Simulation summary

Au8Al in I4/mmm / r2SCAN+SOC / heat of formation -0.1 eV atom⁻¹
Mg4Zn3O7 in #160 / r2SCAN / heat of formation -2.4 eV atom⁻¹
PbSnSTe in #11 / PBEsol / heat of formation -0.4 eV atom⁻¹
VTe3 in #11, nanosheet, 1L / SevenNet-l3i5 (machine-learned potential) (remark: doubtful: it includes the strain energy of another functional's geometry) / heat of formation -0.2 eV atom⁻¹
Cu2CdGeSe2Te2 in #42 / r2SCAN / heat of formation -0.3 eV atom⁻¹
Mg5Ag4Cu in #123 / PBEsol / heat of formation -0.2 eV atom⁻¹
La2BiS in R-3m / PBEsol / heat of formation -1.6 eV atom⁻¹
Sc7Ge2Te2 in #44 / PBEsol / heat of formation -0.9 eV atom⁻¹